- monoclinic HfO2 in P21/c, S on O's site next to Sn on Hf's site, charge +1, spin 1/2, on the O site with 3 Hf at a mean 2.08 Å, about C1 symmetry, nucleus: Hf with 7 O at 2.05 to 2.31 Å and 1 S at 2.88 Å, 2.88 Å from the atom with the most spin: hybrid DFT (HSE06) (remark: this charge is never the stable one; the isotropic part lacks core polarization) A_iso(¹⁷⁷Hf) -12.0 MHz, dipolar ¹⁷⁷Hf hyperfine coupling constant T (A∥ = a_iso + 2T) 0.39 MHz